Simulation summary

scheelite-type rubidium perrhenate
functional: DFT (r2SCAN)
calculated band gap E$_{g}$: 4.74 eV

hexagonal bismuth tellurochloride (BiTeCl) (space group P6$_{3}$mc, #186)
functional: r²SCAN+rVV10
remark: without LO-TO splitting
maximum zone-center phonon frequency (no LO-TO splitting): 196 cm-1

trigonal Nb$_{5}$W (space group P$\bar{3}$m1, #164)
functional: anisotropic Eliashberg theory in PBEsol
T$_{c}$ (aniso. Eliashberg): 7.5 K

NbH (space group Cmme)
functional: DFT (r2SCAN)
intrinsic coherence length ξ$_{0}$ from r²SCAN: 5825 nm
intrinsic London penetration depth calculated with r²SCAN: 44 nm
λ⟨ω²⟩ (r2SCAN): 1315 meV²
ω$_{log}$: 27.1 meV

Gd2H4S (space group R-3m)
functional: DFT (r2SCAN)
average volume per atom: 12.3 A^3/atom

breithauptite (NiSb) (space group P63/mmc)
functional: r²SCAN, for the best-conducting or the mean polarisation
remark: above a zero of ε1 at 2.59 eV that is too damped to count
first plasmon energy E$_{p}$ (best-conducting or mean polarisation): 17.32 eV

A15 Nb$_{3}$Bi
functional: DFT-PBEsol
electrical resistivity at 300 K: 82.1 uOhm cm

monoclinic Tl$_{2}$SrHfS$_{4}$ (space group C2/c, #15)
functional: r²SCAN+rVV10
hole effective mass in the heaviest direction: 0.62 m_0
energy separation between the highest and second-highest valence bands at the VBM k-point: 0.83 eV
minimum interband spacing to the next-higher band over near-edge electron states: 0.00 eV
minimum splitting between the top two valence bands near the VBM: 0.73 eV